| Formula | Theory | Remark | Result |
|---|---|---|---|
| film of half-Heusler NdPdBi(110) on cubic Ge(110) | r²SCAN+rVV10 | - | work of separation 1.66 J/m²; shortest distance across 2.52 Å; interface dipole -1.14 eV |
| Fm-3m CaF2(110) on Fm-3m ThO2(110), fit 2 | r²SCAN+rVV10 with HSE06 band edges | - | valence offset (film less substrate) -2.74 eV; conduction offset (film less substrate) 0.725 eV |
| film of hexagonal V<sub>2</sub>AlC(0001) on hexagonal Zn(0001), coincidence cell 2 | r²SCAN+rVV10 | - | work of separation 3.45 J/m²; shortest distance across 2.48 Å; contact potential 0.650 eV |
| R-3m KSmS2(10-14) on F-43m InP(110) | r²SCAN+rVV10 | - | work of separation 0.618 J/m²; shortest distance across 2.61 Å; interface dipole -1.48 eV |
| hexagonal K<sub>3</sub>P(10-10)/cubic MgAl<sub>2</sub>O<sub>4</sub>(111) interface | r²SCAN+rVV10 with HSE06 band edges | - | valence offset (film less substrate) 3.41 eV; conduction offset (film less substrate) -2.99 eV |
| chalcopyrite-type CuPN<sub>2</sub>(110) with a hexagonal Mg(10-11) overlayer | r²SCAN+rVV10 with HSE06 band edges | this method failed a lab check: a barrier's change between two metals on one substrate | electron barrier 1.75 eV; hole barrier 1.54 eV |
| anti-Ruddlesden-Popper Ca<sub>4</sub>P<sub>2</sub>O(001)/cubic BaS(100) interface | r²SCAN+rVV10 with HSE06 band edges | - | valence offset (film less substrate) 1.32 eV; conduction offset (film less substrate) 0.286 eV |
| film of tetragonal CuGaSe<sub>2</sub>(101) on monoclinic LaVO<sub>4</sub>(011) | r²SCAN+rVV10 | - | work of separation 0.532 J/m²; shortest distance across 1.92 Å; interface dipole 0.880 eV |
| eulytite-type Bi<sub>4</sub>Ge<sub>3</sub>O<sub>12</sub>(110) with a tetragonal CoPt(100) overlayer | r²SCAN+rVV10 with HSE06 band edges | this method failed a lab check: a barrier's change between two metals on one substrate | electron barrier 2.10 eV; hole barrier 2.48 eV |
| film of trigonal Co<sub>2</sub>AlSi<sub>2</sub>(11-20) on monoclinic ZrO<sub>2</sub>(11-1) | r²SCAN+rVV10 | - | shortest distance across 1.77 Å; interface dipole 1.06 eV |
| P63/mmc NiSb(10-10) on Fm-3m TaN(100) | r²SCAN+rVV10 | - | work of separation 1.37 J/m²; shortest distance across 2.82 Å; contact potential 1.73 eV |
| monoclinic HfO<sub>2</sub>(10-1) with a cubic LaCd(100) overlayer | r²SCAN+rVV10 with HSE06 band edges | this method failed a lab check: a barrier's change between two metals on one substrate | electron barrier 1.01 eV; hole barrier 4.65 eV |
| interface between TiSi<sub>2</sub> and CdS(10-10) | r²SCAN with HSE06 band edges | this method failed a lab check: a barrier's change between two contacts on one III–V crystal; this method failed a lab check: a barrier's change between two nitrides or other such compounds on Si or Ge | electron barrier 0.162 eV; hole barrier 2.00 eV |
| Fm-3m Au(111) on I-42d ZnSnSb2(110) | r²SCAN+rVV10 | this method failed a lab check: work of separation | work of separation 1.43 J/m² |
| bilayer with ZrSeS on top of WSSe | r²SCAN+rVV10 with HSE06 band edges | - | electron barrier from the lower sheet into the upper -1.51 eV |
| orthorhombic K<sub>2</sub>S<sub>3</sub>(100)/orthorhombic Ca<sub>2</sub>Si(001) interface | r²SCAN+rVV10 with HSE06 band edges | - | valence offset (film less substrate) -1.72 eV; conduction offset (film less substrate) -0.0303 eV |